r²SCAN+rVV10 predicts that the tantalum tungsten telluride TaWTe4 in Cm has a σ_abs/V for a small spherical nanoparticle in water at λ = 400–700 nm of 9.8 μm²/μm³ and a σ_abs/V for a small spherical nanoparticle in water at λ = 700–1350 nm of 6.4 μm²/μm³.